Q: What does ωB97M-V/C-PCM//B3LYP-D4 give for the aqueous cleavage of the Si-O bond of Si(CH3)3-OSi(OH)3 (a cluster model of a silylated oxide or low-k film) by two HF (adduct-free direct pathway, 1 M etchant as a preformed complex, 3 added explicit waters) (remark: this method missed its lab check)?
A: The activation free energy at 25 °C (largest rise from the reactants or any earlier minimum) is 107.1 kJ mol⁻¹ and the log10 of the Eyring rate constant per bond (s⁻¹) at 25 °C and 1 M preassociated etchant is -6.0.

Task: estimate the DFT (PBEsol) result for the point defect Fᵢ in hexagonal VSi₂ (P6₂22, hexagonal) (remark: not checked against measurements).
Answer: E_f − E_f,min for F sites, V-rich limit bounded by zero native defect formation energy 1.54 eV, E_f − E_f,min for F sites, Si-rich limit bounded by zero native defect formation energy 2.75 eV and relative formation energy of F (most stable site = 0) at chemical potentials midway between the two limits 0.98 eV

Q: What does RPBE give for the point defect Ru_Ti in rock-salt TiN (Fm-3m, cubic) (remark: not checked against measurements)?
A: The principal value of the isotropic elastic dipole tensor, P (positive = expansive) is 1.2 eV.

Task: estimate the rev-vdW-DF2 result for *AlH(CH₃)₂ + *TaBr₅ → *AlH(CH₃)₂Br + *TaBr₄ on Al-terminated Al₃Ta(110) (remark: this method puts whole depositions too far uphill).
Answer: energy change of the surface reaction, each species adsorbed on its own -0.93 eV

Q: What does rev-vdW-DF2 give for Hf_Ni in NiSi(111) (Ni/Si-terminated, site depth 4.0 Å) (lattice parameters b < a < c) (remark: metastable, as a structure with a displaced host atom lies lower)?
A: The height h of Hf above the top atoms of the bare surface is -3.69 angstrom, the displacement Δr of Hf from its nominal lattice site is 0.42 angstrom, the closest hafnium–silicon contact distance is 2.53 angstrom, the closest hafnium–nickel contact distance is 2.64 angstrom, the Bader charge on Hf is 1.22 e and the Δr_max (host atoms) is 0.47 angstrom.

Task: estimate the r2SCAN+rVV10 result for acetone adsorbed on Si(100)-(2×1), with one Cl on each dimer atom (adsorbed without dissociation, 0.85/nm²) (remark: at best metastable, as a reacted form is lower in r2SCAN+rVV10).
Answer: total Bader charge summed over the adsorbate atoms, net of nuclear charge 0.00 e and vacuum level shift upon adsorption -0.28 eV

Q: What does HSE06 (partly with r2SCAN force constants) + T-matrix and Boltzmann transport give for Na on Ga's site in ZnInGaO4 (R3m) (ordered model, charge -2, no free-carrier scattering, 1e20 defects/cm³, averaged over directions) (remark: the same calculation in r2SCAN missed its lab check on dopants that give free carriers; the defect's scattering is probably a little low; the real, disordered material conducts heat much less well; probably a little high, from the phonon mesh)?
A: The reduction in lattice thermal conductivity at 300 K is 14 % and the excess thermal resistivity at 300 K is 6.3 m K/kW.

Q: What does r2SCAN ΔSCF give for an O atom (neighbours Ga at 1.90 Å (which has 4 O), Ga at 1.99 Å (4 O), In at 2.19 Å (5 O), In at 2.54 Å (5 O); 2.11 Å from the defect) at an O vacancy (charge +2; the missing O was bonded to 3 In; nearest metals In at 2.3 Å, In at 2.4 Å, In at 2.7 Å, Ga at 3.0 Å and Zn at 3.1 Å) in amorphous In-Ga-Zn oxide (In:Ga:Zn = 4:2:3) (remark: not checked against measurements; a learned potential made the glass; includes a lasting rearrangement of the glass; without the cell's charged background, about 0.2 eV higher per unit of positive charge)?
A: The core-electron binding energy shift ΔCEBE of O 1s from the O mean in the defect-free film is 0.66 eV.

Q: What does r2SCAN molecular dynamics give for the recoil ejection of H from the surface of β-Si3N4(0001) with 6.0 F and 6.0 NH per nm² (5.455 eV H recoil perpendicular to and away from the surface, site 0.45 Å below the outermost atom, 1 H–N surface bond, cell area 1.50 nm², 0 K, one run)?
A: The mag. moment on the H (atomic spheres, 1.8 fs) is 0.00 μB, the mag. moment on the H (atomic spheres, 4.46 fs) is 0.23 μB, the mag. moment on the H (atomic spheres, 10.15 fs) is 0.35 μB, the mag. moment on the H (atomic spheres, 16.85 fs) is 0.38 μB, the mag. moment on the H (atomic spheres, 24.91 fs) is 0.38 μB and the mag. moment on the H (atomic spheres, 33.11 fs) is 0.38 μB.

Q: What does optB88-vdW//r2SCAN+rVV10 give for the reaction HfCl4 → HfCl3* + Cl* at a full inhibitor layer of 1,3-diisopropylimidazol-2-ylidene (bound by IiPr → C9H15N2* + ½ H2; 1.3 per nm²) on pristine W(110) (supercell area of 1.48 nm²) (remark: not checked against measurements)?
A: The ETS − E(separated reactants) is -2.12 eV, the transition-state energy relative to the adsorbed state is 0.03 eV, the ΔETS, inhibited minus uninhibited surface, each at its best site is 0.32 eV and the reaction energy to the adsorbed products, relative to the separated reactants is -2.29 eV.

Task: estimate the r2SCAN-D4//ωB97X-D3(BJ) result for H⁻ formation from gaseous BH₂(NH₃) by electron-induced ion-pair dissociation, leaving BH(NH₃)⁺ (remark: not checked against measurements).
Answer: reaction threshold energy from thermochemistry at 0 K 9.68 eV

Q: What does harmonic transition-state theory on rev-vdW-DF2 give for cleavage of CHCHCCCH* into CHCCCH* and CH* on IrSi(011) terminated by Si (axis convention b < a < c) (remark: this method missed its lab check on barriers)?
A: The log10(kf/s⁻¹) at 200 °C is -5.2, the log10(kf/s⁻¹) at 300 °C is -2.0, the log10(kf/s⁻¹) at 400 °C is 0.1 and the log10 of the reverse rate coefficient in s⁻¹ per surface site at 300 °C, for unit coverages of the reacting species is 10.0.

Q: What does RPBE//r2SCAN+rVV10 give for the removal of one surface atom as IrCl2(g) on Ir(111) + 15.7 Cl/nm² (adsorbed on the bare surface) (cell area 0.76 nm²) (remark: not checked against measurements; a rebuilt layer, which a real surface needn't reach; an upper bound)?
A: The lowest removal energy found among the sites, with any ligands supplied by the surface is 1.84 eV.

Task: estimate the PBE0-D3(BJ)/SMD//B3LYP-D4 result for the aqueous cleavage of the B-O bond of B(OH)2-OB(OH)2 (a cluster model of B2O3) by HF (3 further explicit waters, etchant at 1 mol/L, associative path) (remark: this method missed its lab check).
Answer: G(reactant complex) − G(separated reactants) at 25 °C 16.4 kJ mol⁻¹, Gibbs free energy difference ΔG at 25 °C of transition state 1 (B-F formation accompanied by H transfer) with respect to the sum of the isolated reactants 50.3 kJ mol⁻¹, Gibbs free energy of the first intermediate (adduct) relative to the separated reactants at 25 °C 19.7 kJ mol⁻¹, ΔG of the second intermediate vs. separated reactants (adduct, 25 °C) 31.5 kJ mol⁻¹, ΔG(TS3, B–O cleavage) vs. separated reactants at 25 °C 35.8 kJ mol⁻¹ and product-complex free energy at 25 °C, referenced to the free reactants 15.0 kJ mol⁻¹

Q: What does HSE06 hybrid DFT give for cubic Mg₃Ru₂ (P4₁32, cubic) (at the r2SCAN equilibrium geometry)?
A: The G/A (ballistic) across (001) is 0.221 ×10¹⁵ S/m², the G/A (ballistic) across (110) is 0.229 ×10¹⁵ S/m² and the G/A (ballistic) across (111) is 0.244 ×10¹⁵ S/m².

Task: estimate the harmonic transition-state theory on optB88-vdW//rev-vdW-DF2 result for SiHCH₃(a) → CH₃(a) + SiH(a) at the Si-terminated Mo₃Si(110) surface (remark: the same calculation in rev-vdW-DF2 missed its lab check on barriers).
Answer: log10(kf/s⁻¹) at 200 °C 0.6, log10(kf/s⁻¹) at 300 °C 2.7, log10(kf/s⁻¹) at 400 °C 4.2 and log10 of the reverse rate coefficient in s⁻¹ per surface site at 300 °C, for unit coverages of the reacting species 4.9

Q: What does scalar-relativistic r2SCAN give for the Mo–Mo pair (neutral atoms, isolated) (lowest state found, head-on (180° c.m. scattering), c.m. energies) (remark: not checked against measurements)?
A: The distance of closest approach at 1000 eV is 0.671 angstrom and the distance of closest approach at 3000 eV is 0.4756 angstrom.

Task: estimate the PBEsol on r2SCAN geometries result for an extra Ti atom in amorphous WN (relaxed from the largest voids, mean over sites) (remark: the same calculation in r2SCAN missed its lab check; a learned potential made the glass; single hops understate the barrier to diffusion).
Answer: minimum single-hop barrier 1.54 eV and formation energy of the saddle-point configuration of the lowest-barrier hop, with μ_Ti = E(bulk Ti) -1.08 eV

Q: What does HSE06 + Boltzmann transport with a constant mean free path give for orthorhombic Lu₂Ir₃Si₅ (Ibam, orthorhombic) (structure optimized with r2SCAN, axes chosen so that b > a > c) (remark: not checked against measurements)?
A: The three-axis-averaged transverse orbital Δρ/ρ(0) at Bℓ = 100 T nm (ℓ the mean free path) is 4.1 %, the three-axis-averaged transverse orbital Δρ/ρ(0) at Bℓ = 1000 T nm (ℓ the mean free path) is 82 %, the longitudinal orbital MR (three-axis average, field × mean free path = 100 T nm) is 2.0 % and the longitudinal orbital MR (three-axis average, field × mean free path = 1000 T nm) is 25 %.

Task: estimate the ωB97M-V/SMD//B3LYP-D4 result for the third transition state in the aqueous cleavage of the Si-N bond of SiF3-NH2 (a cluster model of silicon nitride) by acid hydrolysis with H3O⁺ (3 further explicit waters, etchant at 1 mol/L, associative path; at this point: H transfer) (remark: a structure keeps a stray imaginary mode).
Answer: Si-N Wiberg bond order (bond to the leaving group) 0.48, IAO charge on the central Si atom 2.04 e and partial charge on the leaving nitrogen from intrinsic atomic orbital analysis -0.77 e

Task: estimate the RPBE//rev-vdW-DF2 result for the dissociation of adsorbed HBr into adsorbed Br and H on Mo(321) (remark: the saddle is mainly another motion than the bond's breaking).
Answer: energy barrier for the surface reaction from the adsorbed initial state 0.08 eV and saddle-point energy with respect to the gaseous reactant -0.04 eV

Q: What does transition-state theory on rev-vdW-DF2//r2SCAN+rVV10 give for the reaction PhCOOH → C7H5O2* + H* (by O-H scission; PhCOOH = benzoic acid) on amorphous Al₂O₃ surface with an OH density of 7.2 nm⁻² (surface cell area 1.11 nm², p = 10 Pa) (remark: this method missed its lab check on sticking probabilities; includes a surface proton's move; one patch of a glass that a learned potential made; other bonds change too; the product can fall back, so it assumes a further step that takes 1 s; the slab has a lower form)?
A: The log10 of the net rate per site in s⁻¹ at 150 °C, ignoring competing reactions is 0.5, the log10 of the net rate per site in s⁻¹ at 250 °C, ignoring competing reactions is -0.5, the log10 of the net rate per site in s⁻¹ at 350 °C, ignoring competing reactions is -2.7 and the log10 of the net rate per site in s⁻¹ at 450 °C, ignoring competing reactions is -4.3.

Task: estimate the BEEF-vdW on rescaled rev-vdW-DF2 geometries result for substitutional Ag at a lattice site 0.8 Å below the stepped Ru(10-15) surface (remark: the same calculation in rev-vdW-DF2 missed its lab check on pure metals).
Answer: Ag_Ru defect formation energy with chemical potentials from solid Ag and solid Ru 0.42 eV and segregation energy relative to the equivalent site 3.9 Å below the surface (negative if this site is favored) -1.35 eV

Task: estimate the ωB97M-V//ωB97X-D3(BJ) result for the removal of NH₂ from gaseous GaH(NH₂)₂ to leave GaH(NH₂) (remark: not checked against measurements).
Answer: 0 K bond dissociation energy 3.87 eV

Task: estimate the r2SCAN+rVV10 result for the reaction H(g) + F* → HF(g) (abstraction by a radical) at a surface Si atom on 4H-SiC(0001) with all other sites capped by H (with an H-terminated Si neighbour, 0.98 nm² supercell).
Answer: R(H-F) in the transition-state geometry, new bond 1.06 angstrom, TS bond length of the Si–F bond that is cleaved 1.89 angstrom and lower bound on the size of the imaginary frequency along the reaction coordinate at the TS 846 1/cm

Task: estimate the r2SCAN+rVV10 result for the reaction GeCl2(g) → GeCl2* (addition to dangling bonds; the Ge atom bridges the two sites) at the two atoms of one dimer (bare Ge and bare Ge) on clean Si(001)-(2×1) surface (surface supercell of 2.36 nm²) (remark: not checked against measurements).
Answer: overall reaction energy, from the separated reactants to the product -1.36 eV

Task: estimate the PBE0-D3(BJ) result for gaseous GeF(OH)3.
Answer: r(Ge-F) between the central atom and the ligand 1.724 angstrom, r(Ge-O) between the central atom and the ligand 1.739 angstrom, intrinsic atomic orbital charge on the central Ge 1.78 e and Bader charge of the central Ge atom 2.56 e

Q: What does r2SCAN meta-GGA give for wz-GaN with a cation-site Lu concentration of 33.3% ((0001) film, equibiaxial strain +1%, one SQS realization, cell contents Ga₃₂Lu₁₆N₄₈) (remark: not checked against measurements)?
A: The kt2 (electromechanical coupling) is 13.1 %.

Task: estimate the r2SCAN+rVV10//rev-vdW-DF2 result for the formation of Mo(NH₃)F₂* and F* from Mo(NH₃)F₃* on the Mo/N-terminated β-Mo₂N(001) slab (remark: this method puts whole depositions too far uphill).
Answer: energy change of the surface reaction, each species adsorbed on its own -0.04 eV

Q: What does RPBE//rev-vdW-DF2 give for the reaction CH* → C* + H* on Al/Ni-terminated NiAl(110)?
A: The energy barrier for the surface reaction from the adsorbed initial state is 1.28 eV.

Task: estimate the PBEsol ΔSCF on r2SCAN+rVV10 geometries result for an N atom (in NO; bonded to O, and to 3 Cu of the surface) of reacted FNO (split into F (on Cu) and NO (on Cu)) on bare Cu(111) (coverage 1.14 per nm²) (remark: not checked against measurements; other products may be lower).
Answer: N 1s BE shift (adsorbate-free surface WF added, ref. N bound to O and F in FNO gas) -8.34 eV

Task: estimate the transition-state theory on ωB97M-V//PBE0-D3(BJ) result for the gas-phase reaction TaCl4(O2CH) → TaHCl4 + CO2 (remark: not checked against measurements).
Answer: log10 k_uni (s⁻¹) in the high-pressure limit at 200 °C -2.9, log10 k_uni (s⁻¹) in the high-pressure limit at 300 °C -0.1 and log10 k_uni (s⁻¹) in the high-pressure limit at 400 °C 2.0